First-principles data

## gas-phase reaction SiCl3(OSiMe3) → SiCl3 + OSiMe3
PBE0-D3(BJ) results
Si-O internuclear distance to the outgoing ligand in the undissociated reactant: 1.590 angstrom
cumulative Wiberg-Mayer bond order of the leaving ligand to the remaining fragment: 0.83
relaxed force constant of the bond that breaks: 576 N/m
Bader charge of the leaving ligand in the reactant: -0.79 e
ΔE_elec for dissociation into unrelaxed fragments: 557 kJ mol⁻¹

## fragmentation of the cyclic adsorbate CH(SiH3)CHCHCHCH into Cp and SiH3 adspecies on the nickel-terminated (100) facet of delta-Ni2Si in the b < a < c setting
rev-vdW-DF2 results
remark: this method missed its lab check; it probably has a faster way to split
reaction barrier measured from the adsorbed reactant: 1.24 eV
apparent activation barrier, referenced to the gas-phase reactant: -1.84 eV

## gas-phase dissociative electron attachment e⁻ + Si(vinyl)4 → Si(vinyl)3⁻ + C2H3
ωB97M-V//ωB97X-D3(BJ) results
remark: not checked against measurements
minimum energy thermochemically required for the reaction at 0 K: 2.81 eV

## amorphous In2O3, In atom (bonded to 6 O; 2.67 Å from the defect) at interstitial H (charge -1; as a hydroxyl; nearest metals In at 2.6 Å, In at 2.7 Å, In at 3.0 Å, In at 3.1 Å and In at 3.2 Å)
r2SCAN results
remark: not checked against measurements; a learned potential made the glass; it may ionize in a larger cell; metals trap two of the electrons, and in HSE06 such forms are almost never as stable as charge +1; includes a lasting rearrangement of the glass; without the cell's charged background, about 0.2 eV higher per unit of positive charge; with the core hole its sign may differ
ΔEB(In 1s, initial state) with respect to the pristine-film In average: 0.12 eV
In 1s binding energy shift without final-state effects, relative to the same atom in the absence of the defect: 0.29 eV

## isolated Ag atom on suspended graphene with a 555-777 reconstructed double vacancy
HSE06+rVV10 on r²SCAN+rVV10 geometries results
remark: the same calculation in r2SCAN+rVV10 missed its lab check
−ΔE_ads at the most stable site, relative to the free atom: 1.04 eV
transition-state energy for penetration relative to the free atom: 5.36 eV
energy at the global minimum site vs. adatom on the pristine sheet: -0.86 eV
ETS for penetration vs. adatom on the pristine sheet: 5.53 eV

## monoclinic Co2Al9 (P21/c), r2SCAN structure, axes a < b < c
PBEsol + Boltzmann transport with a constant mean free path results
remark: not checked against measurements
transverse orbital magnetoresistance ratio averaged over three axes for field times mean free path of 100 T nm: 3.3 %
transverse orbital magnetoresistance ratio averaged over three axes for field times mean free path of 1000 T nm: 70 %
orbital LMR at B × MFP = 100 T nm (mean of three axes): 1.8 %
orbital LMR at B × MFP = 1000 T nm (mean of three axes): 32 %

## RuO4 on the (101) face of low-cristobalite SiO2 bearing 4.9 single silanol groups per nm², coverage 0.61 per nm², intact
CCSD(T)-corrected RPA+rSE//r²SCAN+rVV10 results
remark: not checked against measurements
Ead (negative values indicate attraction to the surface): -0.42 eV

## a single Rh adatom on Cu(100)
transition-state theory on RPBE with r²SCAN+rVV10's prefactor results
remark: the same calculation in r2SCAN+rVV10 missed its lab check on barriers
adatom hop rate per path along the easy diffusion direction at 25 °C: 0.0074 s⁻¹
adatom hop rate per path along the easy diffusion direction at 100 °C: 6.8 s⁻¹
adatom hop rate per path along the easy diffusion direction at 250 °C: 16000 s⁻¹
adatom hop rate per path along the easy diffusion direction at 400 °C: 1.2e+06 s⁻¹

## amorphous HfO2 with 6.7 OH/nm², reaction O-[C4H12NSi]* + Hf(NEtMe)4 → O-Hf(NEtMe)3* + [C4H12NSi]NEtMe (Hf(NEtMe)4 = tetrakis(ethylmethylamido)hafnium) at a full inhibitor layer of bis(dimethylamino)dimethylsilane (bound by SiMe2(NMe2)2 + H* → SiC4H12N* + C2H7N; 1.7 per nm²), 1.19 nm² cell
optB88-vdW//r²SCAN+rVV10 results
remark: not checked against measurements; a higher saddle may lie on the way; from a constrained structure, not a true saddle; one patch of a glass that a learned potential made; other bonds change too; the true top may be higher
ETS relative to the separated reactants: 0.61 eV
ETS − EIS, with the adsorbed state as initial state (IS): 1.93 eV

## dissociative electron attachment to gas-phase IrCl3(OH) yielding IrCl2(OH)⁻ + Cl
B2GP-PLYP-D3(BJ)//ωB97X-D3(BJ) results
remark: not checked against measurements
minimum energy thermochemically required for the reaction at 0 K: -0.51 eV

## polar orthorhombic HfO2 whose cation sites are 6.25% Al and 3.12% Si, with 1.56% of the O sites vacant to compensate, stress-free, one quasi-random Hf29Al2SiO63 cell, uniform polarization reversal through the tetragonal structure
r²SCAN+rVV10 results
remark: not checked against measurements; the tetragonal structure is distorted
ferroelectric switching barrier: 67.0 meV per formula unit
energy difference between the reversed and initial states at fixed dopant positions: 56.0 meV per formula unit
spontaneous polarization Ps (half the switched charge along c): 38.2 μC/cm²

## SiBr3I_ads → SiBr2I_ads + Br_ads on silicon-terminated tetragonal WSi2(112)
rev-vdW-DF2 results
remark: this method missed its lab check; the barrier may be far too high, as the path may not begin at the reactant's lowest pose; the saddle is mainly another motion than the bond's breaking
apparent activation barrier, referenced to the gas-phase reactant: -0.42 eV